DFT results

Crystal  Symmetry  Case  experimental value  Method  Remark  Result
LiNbO3-type LiTaO$_{3}$  -  neutral lithium vacancy (V$_{\mathrm{Li}}$), 40-atom cell, from the pure elements  -  SevenNet-0+D3(BJ) (machine-learned potential)  -  ΔE$_{f}$ 4.6 eV
lithium calcium phosphide (LiCaP)  P31m  neutral lithium vacancy (V$_{\mathrm{Li}}$), 27-atom cell, from the pure elements  -  LDA  doubtful: it includes the strain energy of another functional's geometry  ΔE$_{f}$ 2.3 eV
AgAl  P-6m2  (11-20) surface, 10.2 Å film  -  PBEsol  -  average nearest-neighbor distance 2.695 Å; film thickness (nucleus to nucleus) 8.463 Å; min. internuclear distance 2.643 Å
A15 Nb3Ge  Pm-3n  neutral Nb vacancy, 32-atom cell, Nb-rich  -  PBE  doubtful: it includes the strain energy of another functional's geometry  ΔE$_{f}$ 1.5 eV
ordered Cd$_{0.5}$Hg$_{0.5}$S$_{0.5}$Se$_{0.5}$(11-20) surface  R3m  6.4 Å film  -  LDA  -  electron affinity (EA) 4.5 eV
ordered Mg$_{0.8}$Cd$_{0.2}$S(100) surface  I-4m2  4.0 Å film  -  PBEsol  -  average nearest-neighbor distance 2.372 Å; film thickness (nucleus to nucleus) 3.283 Å; min. internuclear distance 2.358 Å
chalcopyrite AgGaSe$_{2}$  I-42d  manganese-for-silver substitution (Mn$_{\mathrm{Ag}}$), 1 in 8  -  PBE  doubtful: the moment doesn't fit the electron count, so bands are partly filled on this k-mesh  net μ$_{spin}$ per cell 4.718 μB; maximum spin magnetic moment on a single atom 4.040 μB
EuGe2-type CaSi$_{2}$  P-3m1  neutral calcium vacancy (V$_{\mathrm{Ca}}$), 27-atom cell  -  r2SCAN  -  DOS near E$_{F}$ (about ±0.4 eV) 0.198 states/eV per atom
antifluorite Rb2Se  Fm-3m  (111) surface, 18.4 Å film  -  PBE  -  electron affinity (EA) 1.3 eV
tantalum selenide (TaSe$_{2}$)  P6$_{3}$/mmc  -  -  LDA (VWN)  -  DOS near E$_{F}$ (about ±0.2 eV) 0.835 states/eV per atom
fcc Cu  -  -  a = 3.616 Å (fcc)  PBEsol  -  cell length a 3.557 Å
Zr$_{3}$STe$_{5}$  P3m1  bismuth-for-tellurium substitution (Bi$_{\mathrm{Te}}$) (site 4 of 5), 1 in 20  -  r²SCAN+rVV10  doubtful: it includes the strain energy of another functional's geometry  substitution energy 1.7 eV